Calculations on CH3CH2I* → CH2CH2I* + H* on Rh(111) with 1.3 hfac ligands per nm² preadsorbed (1.57 nm² cell, hfac: hexafluoroacetylacetonate) with optB88-vdW//rev-vdW-DF2 (remark: not checked against measurements; an adsorbed state may be short-lived) yield a ΔE_rxn (species adsorbed separately) of 0.27 eV.
Calculations on the substitutional-interstitial Ti-B pair (Ti on the Ru site) in Ru (ruthenium) in P6_3/mmc (96-site supercell, 3.57 Å apart, sharing 2 host neighbours, B beside 6 Ru) with r²SCAN (remark: not checked against measurements) yield a binding energy (positive for attraction) of 0.093 eV.
With r²SCAN, we obtain for an extra oxygen atom in an interstitial position near the SiO2/SiC(11-20) boundary (4H polytype) (1.7 Å into the 4H-SiC from interface 2, bonded to 3 Si at charge +2, bonded to 1 C + 1 Si at charge -2) (remark: one site in one model; a metastable level in HSE06; includes a wider rearrangement of the stack; the defect moves or rebonds away from this site; the same calculation in HSE06 missed its lab check) an Et − Ev (+1/0), 4H-SiC of 0.08 eV.
Calculations on sulfur at the coincidence-lattice interface of iridium (111) with the nitrogen-terminated (0001) face of WC-type TaN (most stable interstitial site, one solute atom per 1.02 nm², matched at 16:13 surface cells, rotated by 13.9°, TaN strained by 2.7% and 2.7%) with r²SCAN (remark: not checked against measurements; an idealized interface, with no sites tried inside the TaN) yield an energy change on moving the solute from a substitutional site in bulk Ir to the segregation site of -2.38 eV.
With HSE06, we obtain for a complex of a C-for-O substitution and a Fe-for-Ga substitution in β-gallium oxide in C2/m (charge +3, spin 2, on the Ga site with 6 O at a mean 2.00 Å and the O site with 3 Ga at a mean 1.87 Å, about Cs symmetry, nucleus: O with 1 C at 1.29 Å and 1 Ga at 1.96 Å, 2.71 Å from the atom with the most spin, mean of 2 alike) (remark: the sign means little, as η is near 1) an oxygen-17 quadrupole coupling constant (QCC) of -7.75 MHz and an asymmetry of the EFG tensor of 0.94.
Calculations on the recoil ejection of O from the surface of rearranged form of fluorinated wurtzite ZnO(10-10), with F (kick 25° from the outward normal at a random open azimuth to the O atom, which has 3 O-Zn bonds to the surface and lies 1.73 Å below the highest atom, 1.34 nm² cell at 0 K, one trajectory after a recoil of 7.681 eV) with r2SCAN molecular dynamics yield a rise in potential energy 6.72 fs into the simulation of 1.35 eV, a rise in potential energy 13.41 fs into the simulation of 3.56 eV, a rise in potential energy 22.23 fs into the simulation of 5.38 eV, a rise in potential energy 35.85 fs into the simulation of 6.10 eV, a rise in potential energy 55.68 fs into the simulation of 6.48 eV and a rise in potential energy 81.44 fs into the simulation of 6.59 eV.
With rev-vdW-DF2, we obtain for the reaction H2O* → OH* + H* on Mo(110) precovered with 4.5 N(CH3)2 per nm² (1.12 nm² cell) (remark: the layer rearranges into a higher form than its reference, and a lower one may exist) an O–H distance in the transition state, breaking bond of 1.30 Å, a magnitude of the TS imaginary frequency with the slab atoms held fixed of 1254 cm-1, a Bader charge on the adsorbate in the transition state (net) of -0.49 e and an E_ZPE(TS) − E_ZPE(IS) of -0.17 eV.
Calculations on the protonolysis reaction ScCl3(g) + CH3SH(g) → Sc(CH3S)Cl2(g) + HCl(g) with r2SCAN-D4//ωB97X-D3(BJ) (remark: the same calculation in ωB97M-V missed its lab check on transition metals' reaction enthalpies) yield a ΔHr(T = 298 K) of 70.8 kJ mol⁻¹.
Calculations on a parallel bilayer of GaSe-type InS in AbbA BccB stacking (sites lettered from the bottom, anions in capitals) with HSE06 on r2SCAN+rVV10 geometries (remark: not checked against measurements) yield an interlayer electrostatic potential difference (top minus bottom, averaged over each layer's atoms) of 19.1 mV.
Calculations on the reaction Ga(OH)* + F* + H2O(g) → Ga(OH)2* + HF(g) at a top Ga atom (originally bonded to 5 F) on GaF3(01-12) at its fivefold site (2.01 nm² cell) with HSE06-D3(BJ)//r2SCAN+rVV10 (remark: not checked against measurements) yield a ligand uptake energy (negative = exothermic) of -0.07 eV.
With RPBE, we obtain for an isolated Nb adatom at the A-type step (square microfacet) of Cu(111) (remark: the same calculation in r2SCAN+rVV10 missed its lab check on barriers; the adatom is metastable, as it's lower once it enters or rearranges the surface) an upper-terrace diffusion barrier (hopping) of 0.053 eV, an activation energy for adatom hopping along the foot of the step of 0.273 eV, an activation energy for hopping down over the step edge, starting at the upper edge of 0.860 eV, an Ehrlich–Schwöbel barrier via hopping (saddle-point energy at the step minus that on the terrace) of 0.806 eV, a step-down diffusion barrier via atomic exchange, relative to the upper-edge site of 0.109 eV and an additional step-edge barrier for exchange descent, taken as descent saddle energy minus terrace saddle energy of 0.056 eV.
Calculations on a gain peak (mostly the N-H stretch of hydrogen-bonded NH bonded to two Si; the lower in wavenumber of 2 such) in the infrared difference spectrum (after less before, reacting groups only, field normal to the surface, 20 cm-1 line width) of the step N-H* + SiCl4 → N-SiCl3* + HCl on (0001)-oriented β-Si3N4 with 6.0 NH2 and 6.0 NH surface species per nm² (1.5 nm² cell) with r2SCAN+rVV10 (remark: not checked against measurements; the product may have lower forms) yield an IR band strength gained per cell, quoted for a single line with the same peak height of 150 km/mol.
Calculations on Pb on Zr's site in monoclinic ZrO2 in P21/c (charge +1, spin 1/2, about C1 symmetry, nucleus: Zr with 7 O at 2.06 to 2.28 Å, 2.13 Å from the atom with the most spin) with r2SCAN on HSE06 geometries (remark: the isotropic part lacks core polarization; in a test radical the isotropic part was over 25% off the all-electron value) yield an axial hyperfine parameter b of ⁹¹Zr (defined by A∥ = a + 2b) of 0.35 MHz.
Calculations on a complex of an O-for-N substitution and the H interstitial in h-boron nitride in P6_3/mmc (at the measured lattice, charge +1, spin 1/2, about Cs symmetry, nucleus: B with 3 N at 1.44 to 1.46 Å, 2.35 Å from the atom with the most spin, mean of 2 alike) with HSE06 (remark: in a test radical the isotropic part was over 25% off the all-electron value) yield a principal ¹¹B hyperfine coupling constant of smallest magnitude of -1.31 MHz, a boron-11 HFC principal value (second largest in magnitude) of -4.04 MHz, a ¹¹B principal hyperfine component Azz (largest in magnitude) of -5.68 MHz and a core-polarization correction to the ¹¹B Fermi-contact hyperfine coupling of -0.18 MHz.
Calculations on the reaction GeCl3* + H* → GeCl2* + HCl(g) (elimination from an adsorbed fragment; the group's Cl leaves with the other site's H) at the two atoms of one dimer (Si-GeCl3 and Si-H) on silicon (001)-2x1 passivated with hydrogen except at the sites involved (2.36 nm² cell) with HSE06-D3(BJ)//r2SCAN+rVV10 with a ωB97M-V cluster correction (remark: not checked against measurements; the path ends above the lowest product, and the step's own rise may be far lower; the path's product lies well above the lowest; the saddle may be that of another motion) yield an effective activation barrier E_eff (maximum height of any state above any preceding state, desorption included) of 3.16 eV.
With HSE06, we obtain for a complex of a C-for-O substitution and a Zr-for-Hf substitution in HfO2 (hafnium oxide) in Pca2_1 (charge +1, spin 1/2, on the O site with 4 Hf at a mean 2.18 Å, about C1 symmetry, nucleus: O with 2 Hf at 2.03 to 2.08 Å and 1 Zr at 2.24 Å, 2.56 Å from the atom with the most spin) (remark: the electron may be partly the host's own) a ¹⁷O A-tensor eigenvalue of smallest magnitude of -13.6 MHz, an intermediate-magnitude principal value of the ¹⁷O hyperfine tensor of -13.8 MHz, a principal component of A(¹⁷O) with the largest absolute value of -32.9 MHz and a core spin-polarisation contribution to A_iso(¹⁷O) of 4.80 MHz.
With PW6B95-D3(BJ)//ωB97X-D3(BJ), we obtain for the gas-phase ligand exchange MnCp2 + AlCl3 → MnCpCl + AlCpCl2 (remark: not checked against measurements; a ground state's spin is unsure) a ΔHr(T = 298 K) of -6.9 kJ mol⁻¹.
With PW6B95-D3(BJ)//ωB97X-D3(BJ) (ωB97X-V for some structures), we obtain for the gas-phase oxidative addition Ru(PhEt) + HBr → RuH(PhEt)Br (PhEt: ethylbenzene) (remark: the same calculation in ωB97M-V missed its lab check on transition metals' reaction enthalpies) a ΔHr(T = 298 K) of -253.3 kJ mol⁻¹.
With r²SCAN, we obtain for In migration by the vacancy mechanism in TiTaN2 in I41/amd (an ordered alloy, on N's site, paired with a vacancy of N) (remark: this method missed its lab check) a Q at fixed vacancy concentration of 1.74 eV.
Calculations on interstitial H in amorphous InGaZnO4 of low density (5.24 g/cm³) (168-atom sample no. 1) with DD-PBE0 + transition-state theory with r2SCAN prefactors (remark: a learned potential made the glass; the activation energy is too high, to judge by measurements) yield a common logarithm of the defect's diffusion coefficient in cm² s⁻¹, charge state +1, 100 °C of -16.1, a common logarithm of the defect's diffusion coefficient in cm² s⁻¹, charge state +1, 200 °C of -12.9, a common logarithm of the defect's diffusion coefficient in cm² s⁻¹, charge state +1, 300 °C of -10.8 and a common logarithm of the defect's diffusion coefficient in cm² s⁻¹, charge state +1, 400 °C of -9.4.
Calculations on sulfur-doped InSb (F-43m) with a dopant concentration of 4.5×10²⁰ atoms/cm³ (3.12% of the antimony replaced) (periodic array of neutral dopants, at the undoped r2SCAN+rVV10 lattice, no spin-orbit coupling) with TASK on r2SCAN geometries (remark: the same calculation in HSE06 missed its lab check) yield a calculated shift in bandgap energy from the undoped to the doped crystal (host-like band edges) of -0.138 eV.
With r2SCAN+rVV10, we obtain for the reaction Al-O + H2 → Al-H + H-O of one molecule with one Al-O bond in Zr2Al2O7 in non-crystalline form (at one 1.81 Å bond picked for a low transition state, with the attacked Al bonded to 5 O, and the leaving O to 1 Al and 2 Zr at angles of 101° and 125° to the bond, with the molecule beside it, before it reacts) (remark: a learned potential made the glass) a q_Bader(attacked Al) of 2.51 e, a Bader charge of the leaving oxygen of -1.40 e, a net Bader charge on the reacting molecule's attacking H of -0.08 e and a Bader charge of the transferred hydrogen of 0.04 e.
With HISS, we obtain for a Si dangling bond (backed by two Si and one Ge) with B in place of the Si near the interface of SiO2 on Si0.5Ge0.5(001) strained to Si (0.8 Å into the Si0.5Ge0.5 from interface 2) (remark: one site in one model; not checked against measurements) a passivation reaction energy (negative if exothermic) exchanging atoms with α-rhombohedral B and Si (Fermi level at mid-gap of Si0.5Ge0.5) of 0.86 eV.
With ωB97X-D3(BJ), we obtain for an intermediate of the gas-phase protolysis Pt(CH3)2CpCl + HCl → Pt(CH3)CpCl2 + CH4 (singlet, whose only reacting bonds are the old Pt-C and the new H-C) a hydrogen–carbon distance for the bond that the reaction forms of 1.16 Å and a Mayer bond order (MBO) of the H–C bond created during the reaction of 0.69.
With HSE06, we obtain for the tetragonal polymorph of Hf0.75Zr0.25O2 (P42/nmc) with titanium replacing 6.25% of the host cations (stress-free, one quasi-random Hf23Zr7Ti2O64 cell) (remark: not checked against measurements; the tetragonal cell is distorted, and is tetragonal only on average) a pseudocubic lattice parameter, shortest axis of 5.061 Å, an intermediate axis length of the pseudocubic unit cell of 5.061 Å and a length of the longest pseudocubic cell edge of 5.206 Å.
With HSE06 (partly with r2SCAN force constants) + T-matrix and Boltzmann transport, we obtain for an As-for-Zn substitution in zinc-blende ZnSe (charge +1, no free-carrier scattering, 1e20 defects/cm³, 300 K, relaxation-time approximation) (remark: the same calculation in r2SCAN missed its lab check on dopants that give free carriers; the defect's scattering is probably a little low; from a small supercell, whose images affect the defect strongly) a phonon frequency f_50 at 50% of the accumulated κph of 1.7 THz and a phonon mean-free-path threshold below which 50% of heat conduction occurs of 59 nm.
With ωB97M-V/C-PCM//B3LYP-D4, we obtain for the aqueous cleavage of the Si-O bond of Si(OH)2F-OSi(OH)3 (a cluster model of SiO2) by HF (6 further explicit waters, etchant at 1 mol/L, associative path) (remark: this method missed its lab check) a ΔG‡(25 °C, largest rise from reactants or any earlier minimum) of 40.9 kJ mol⁻¹ and a log10 of the Eyring rate constant per bond (s⁻¹) at 25 °C and 1 M etchant of 5.6.
With PBEsol on r2SCAN+rVV10 geometries, we obtain for perovskite BaZrO3 with 2 La for Ba and 1 Ba vacancy in 8 formula units (lowest arrangement found, stress-free, space group Pm, pseudocubic axes a ≤ b ≤ c) (remark: not checked against measurements) a mean La Born charge Z* parallel to a of 3.95 e, a mean La BEC along b of 4.35 e, a mean La Born charge Z* parallel to the c axis of 4.03 e, a mean Ba Born charge Z* parallel to a of 2.68 e, a mean Ba BEC along b of 2.71 e and a mean Ba Born charge Z* parallel to the c axis of 2.74 e.
Calculations on one Xe atom in amorphous SiBCN with 8% H (modelled as Si28B24N54C8H10) (at one cell's lowest site, centred 3 Å from the nearest atom of the undisturbed glass, closest contact Xe to H 3.03 Å) with rev-vdW-DF2 on r2SCAN+rVV10 geometries (remark: not checked against measurements; the glass is a bond-switching model) yield an incorporation energy E_inc (free-gas reference, negative means bound) of -0.19 eV.
With HSE06, we obtain for a Ni-for-Ti substitution in anatase titanium dioxide (net spin 0 μB at charge 0 and 1 μB at charge -1) (remark: the same atoms are lower as another defect; from an extrapolated curve; such barriers missed their lab check, and real ones can be far lower) a height of the crossing point above the initial-state minimum in the configuration coordinate diagram, electron capture at q = 0 of 0.64 eV.
Calculations on an oxygen–yttrium divacancy in cubic yttrium oxide (charge -3, on the Y site with 6 O at 2.28 Å, atom: Y with 5 O at 2.21 to 2.42 Å, 2.3 Å from the defect) with r²SCAN (remark: the vacancy's electrons may be shared out unevenly) yield a ground-state q_Bader(Y) of 1.62 e and a Δq_Bader(Y) relative to the pristine bulk of -0.58 e.
With RPBE//r2SCAN+rVV10, we obtain for the etch step *PH2 + *PH → *P + PH3(g) (PH3 forming from PH2 and a neighbouring PH; once the site has reacted with 3 HCl) on bare GaP(110) (1.25 nm² cell) (remark: not checked against measurements; the initial surface may have a lower form; the product's form varies between like surfaces) an Ea,rev (from adsorbed products) of 0.57 eV.